We ran r2SCAN ΔSCF on a Hf atom (bonded to 5 O at 1.98 to 2.25 Å; 2.7 Å into the monoclinic HfO2(001) from the electrode's outer plane) in a stack of monoclinic HfO2(001) sandwiched between Ti3AlC(001) electrodes (remark: atoms' shifts narrowly missed their lab check; one small model of the interface; the stack's own moments are left out; a final state screened by an electron from the metal, up to 1 eV under the poorly screened one; the oxide's binding energies are probably too high) and found that its ΔBE (Hf 4f, Fermi-referenced solid minus vacuum-referenced HfF4 gas) is -9.16 eV.